First-principles data

Q: What does DFT-r2SCAN give for GaZnCa4 [P4/mmm, #123]?
A: The volume is 30.2 Å³ per atom.

Task: estimate the DFT-r2SCAN result for RbRa4F10 [I4/mmm].
Answer: volume 21.9 Å³ per atom

Q: What does DFT-r2SCAN give for GaCr3S5 [P1]?
A: The volume is 19.0 Å³ per atom.

Task: estimate the DFT-r2SCAN result for Zr4NbIn3 [I4/mcm].
Answer: volume 22.0 Å³ per atom

Q: What does r2SCAN+rVV10 give for AuK2As [Cmcm, #63]?
A: The volume is 28.6 Å³ per atom.

Q: What does DFT-r2SCAN give for BiIn14Sb [Amm2, #38]?
A: The volume is 27.6 Å³ per atom.

Task: estimate the DFT-r2SCAN result for ZnAuPdBa [R3m, #160].
Answer: volume 24.4 Å³ per atom

Q: What does DFT-r2SCAN give for AuPd5Zr6 [C2/m, #12]?
A: The volume is 18.5 Å³ per atom.